Computed values

formula & system & functional & electron work function [eV] \\
\hline
PdLa₂Ca & (100) slab, ca. 11 Å thick, in the ordered crystal's own setting & r2SCAN meta-GGA & 2.76 \\